Computed values

Q: What does GGA-PBE give for the (0001) surface of Fe3Co2 [R-3m] (12.3 Å film)?
A: The electron work function is 4.39 eV.

Q: What does GGA-PBEsol give for the orthorhombic NiZnSn₈(100) surface [C222] (12.9 Å film)?
A: The electron work function is 4.05 eV.

Task: estimate the GGA-PBE result for the (11-20) surface of Au6Cu [R-3m] (4.4 Å film).
Answer: electron work function 4.99 eV

Q: What does DFT-LDA give for the monoclinic ReCoSi₂(001) surface [P2₁] (9.3 Å film)?
A: The electron work function is 4.51 eV.

Task: estimate the DFT-LDA result for the trigonal CoNi₂Si₆(112̄0) surface [P3̄m1] (5.7 Å film).
Answer: electron work function 5.09 eV

Q: What does DFT-LDA give for the orthorhombic Au₂PbP₂(110) surface [Cmcm] (12.7 Å film)?
A: The electron work function is 4.67 eV.

Q: What does DFT-LDA give for the tetragonal TiMoN(100) surface [I4̄m2] (4.2 Å film)?
A: The electron work function is 4.08 eV.

Q: What does GGA-PBE give for the B20 MnSi(001) surface [P2₁3] (9.1 Å film)?
A: The electron work function is 4.27 eV.

Task: estimate the GGA-PBE result for the orthorhombic WVO₄(010) surface [Cmmm] (6.9 Å film).
Answer: electron work function 5.22 eV

Task: estimate the r2SCAN+rVV10 result for the (100) surface of tetragonal Fe2As [P4/nmm] (5.5 Å film).
Answer: electron work function 4.73 eV

Task: estimate the GGA-PBEsol result for the rhombohedral ZrTaC₂(112̄0) surface [R3̄m] (6.4 Å film).
Answer: electron work function 3.74 eV

Q: What does GGA-PBE give for the cubic Li₂PtSb(110) surface [F4̄3m] (4.5 Å film)?
A: The electron work function is 3.71 eV.

Task: estimate the GGA-PBEsol result for the epsilon-HfH₂(100) surface [I4/mmm] (5.2 Å film).
Answer: electron work function 2.77 eV

Task: estimate the GGA-PBEsol result for the orthorhombic FeB(001) surface [Pnma] (4.0 Å film).
Answer: electron work function 4.88 eV
Experiment gives FeB (Pnma) a work function of 3.6 eV.

Task: estimate the GGA-PBEsol result for the trigonal CrPtTe₂(112̄0) surface [P3̄m1] (8.3 Å film).
Answer: electron work function 4.64 eV

Task: estimate the GGA-PBE result for the (10-10) surface of ZrTiN2 [R-3m] (4.5 Å film).
Answer: electron work function 3.92 eV